First-principles data

* NiPd in R3̄m, rhombohedral: r2SCAN cell volume per atom 13.1 Å^3/atom